A neutral Si atom on Ga's site in clean (2×2)-reconstructed GaAs(111)A surface (1.66 nm² surface cell) was studied in r2SCAN+rVV10, where its mean length of the Si atom's bonds to the host (in the top atomic layer) equals 2.37 Å, its mean length of the Si atom's bonds to the host (in the third atomic layer) equals 2.40 Å and its mean length of the Si atom's bonds to the host (in the fifth atomic layer) equals 2.39 Å.